DFT results

compound, system, method, remark, "stable defect charge at EF − EV = 0, with EV that of In0.5Ga0.5As [e]", q (EF at In0.5Ga0.5As CBM) [e]
Si on Ga's site with added H near the interface of Al2O3 on cation-terminated In0.5Ga0.5As(001), "3.7 Å into the In0.5Ga0.5As from interface 1, the upper cation-terminated (001) face of In0.5Ga0.5As against Al2O3", HISS, one site in one model; shallow levels aren't counted; the passivant doesn't stay bonded at the defect; includes a wider rearrangement of the stack, 2, 0.00
In vacancy near the heterointerface of In0.5Ga0.5As grown pseudomorphically on InP(001), "0.8 Å into the InP from interface 1, at a site bonded to 2 As + 2 P", HISS, one site in one model; shallow levels aren't counted; the defect moves or rebonds away from this site, 3, -3